First-principles data

Within PBEsol, a (101)-oriented surface of tetragonal Bi2O2Se (bismuth oxyselenide) (space group I4/mmm) (film 7.4 angstroms in thickness) is found to have an electron affinity of 3.07 eV.
Within PBEsol, cubic Cr3Ga (space group Pm-3n) is found to have a density of electronic states g(E) within roughly 0.4 eV on either side of the Fermi level of 0.656 states/eV per atom.